We ran r2SCAN on cubic CsPbBr3 (Pm-3m) (-3% [001] uniaxial strain) and found that its calculated smallest direct gap is 1.842 eV.

We ran GLLB-SC on HfZrMo4O16 (C2) (at 10 GPa) and found that its electron effective mass is 2.84 electron masses.

When NbS (I41md) is calculated with r2SCAN, the density is 6.658 g/cm³, the mean distance to the nearest neighbour is 2.512 Å, the lattice constant a is 3.321 Å, the lattice constant c is 11.30 Å and the shortest distance from Nb to another atom is 2.512 Å.

We ran PBEsol on Ba3P2O2S6 (P-3m1) and found that its formation energy is -1.72 eV per atom.

When Sn2Ge2SeTe3 (Cm) ([010], [001] shear strain component = +3%) is calculated with r2SCAN, the mean distance to the nearest neighbour is 2.781 Å, the shortest distance from Sn to its first shell of neighbours is 2.830 Å and the longest distance from Sn to its first shell of neighbours is 3.391 Å.

When CaCu4As2 (P42/mnm) (using the CaCu4P2 cell parameters) is calculated with rev-vdW-DF2, the calculated band gap is 0.00 eV.

We ran LDA on ThSnTe3 (P21/m) and found that its calculated band gap is 0.63 eV.

When V2MoTe6 (P-6m2) is calculated with LDA, the largest spin moment on one atom is 0.757 μB.

When In2Ga2PAs3 (F-43m) is calculated with r2SCAN, the formation energy is -0.39 eV per atom.

We ran rVV10 on C10H14O4Pt (P-1) (at 2 GPa) (remark: doubtful) and found that its hole mass (harmonic mean over directions) is 1.800 m_e.

We ran PBEsol on ZrNb2WC4 (R3m) (remark: without LO-TO splitting) and found that its highest zone-center phonon is 663 cm⁻¹.

We ran HSE06 on Cu2Se (P-3m1) (remark: doubtful) and found that its mean Fermi velocity is 5.047 10⁵ m/s.

We ran r2SCAN+D3(BJ) on TiPt2S3Se3 (P3m1) (-0.8% biaxial strain in the (0001) plane) and found that its energy relative to the unstrained cell is 1.476 meV/atom and its mean in-plane stress, positive in tension is -1.422 GPa.

We ran r2SCAN on post-perovskite MgGeO3 (Cmcm) (+0.5% biaxial strain in the (001) plane) and found that its electron effective mass is 0.31 electron masses.

We ran HISS on Au2CuIn (I-4m2) and found that its calculated band gap is 0.00 eV.

We ran HSE06 on Cd3Zn2Te4Se (Cm) and found that its shortest distance from Zn to its first shell of neighbours is 2.494 Å and its longest distance from Zn to its first shell of neighbours is 2.691 Å.